Cu2ZnSiSSe3 in Cm; PBE0; B_0 70 GPa